Simulation summary

At the rev-vdW-DF2 level, the reaction Ru(EtCp)2* + H* → Ru(EtCp)* + EtCpH* on Ru(10-11) (EtCpH: 1-ethylcyclopentadiene) (remark: this method puts whole depositions too far uphill) shows a reaction energy relative to isolated adsorbed species, without coadsorbate interactions of -2.36 eV.
At the r2SCAN+rVV10//rev-vdW-DF2 level, cyclo[C(CH3)(O)CHCCHCH]* + O* → cyclo[C(CH3)(O)CHCCCH]* + OH* on Rh(100) (remark: not checked against measurements) shows a reaction energy relative to isolated adsorbed species, without coadsorbate interactions of 0.09 eV.
According to r2SCAN+rVV10//rev-vdW-DF2, the reaction Cu(CF3C(O)CC(CF3)O)(cod)* → Cu(cod)* + CF3C(O)CC(CF3)O* on Al/Cu-terminated θ-CuAl2(101) (cod: 1,5-cyclooctadiene) (remark: this method puts whole depositions too far uphill) has a reaction energy relative to isolated adsorbed species, without coadsorbate interactions of -1.06 eV.
At the RPBE//r2SCAN+rVV10 level, the etch step (*Ge)GeCl3 → *GeCl + GeCl2(g) (GeCl2 leaving; once the site has reacted with 2 HCl) on hydrogen-passivated Ge(100)-2×1 surface with one hydrogen atom on each dimer atom (in-plane cell area of 1.28 nm²) (remark: r2SCAN+rVV10 missed its lab check on desorption; may include the relief of strain in an etched pit) shows a ΔE_rxn (to separated products) of -0.04 eV and an energy required to desorb the volatile reaction product of -0.02 eV.
According to HSE06-D3(BJ)//r2SCAN+rVV10 with a ωB97M-V cluster correction, the reaction O-H* + O-GeMe3* → (O)2GeMe2* + CH4 (later ligand exchange; following O-H* + GeMe4 → O-GeMe3* + CH4; the grafted Ge is bonded to one O of the surface) on OH-functionalized amorphous SiO2 (4.1 groups/nm²) (simulation cell of area 1.45 nm²) (remark: not checked against measurements; one patch of a glass that a learned potential made) has a reaction energy to the separated products of -0.18 eV, an energy change to the adsorbed products, before desorption of -0.30 eV and an energy cost of releasing the product molecule from the surface into the gas phase of 0.12 eV.
At the RPBE//r2SCAN+rVV10 level, the reaction I* + H* → HI(g) (recombinative desorption) at neighbouring atoms of two dimers in one row (Si-I and Ge-H) on otherwise clean Si(001)-2×1 (2.36 nm² cell) (remark: not checked against measurements; a state with two lone dangling bonds may have a lower, spin-polarized form) shows a reaction energy to the separated products of 1.54 eV.
According to r2SCAN+rVV10//rev-vdW-DF2, the elementary step MoF6* → MoF5* + F* on B-covered Mo(110) with 23.2 preadsorbed B atoms per nm² (A = 1.12 nm²) (remark: this method puts whole depositions too far uphill; a ligand has nearly left the adsorbed molecule) has a reaction energy relative to isolated adsorbed species, without coadsorbate interactions of -1.66 eV.
According to r2SCAN+rVV10//rev-vdW-DF2, conversion of the ring species cyclo[C(CH2CH3)CH2CH2CH2CH2]* to cyclo[C(CH2CH3)CH2CH2CH2CH]* with release of H* onto Ir(100) (remark: not checked against measurements) has a reaction energy relative to isolated adsorbed species, without coadsorbate interactions of -0.87 eV.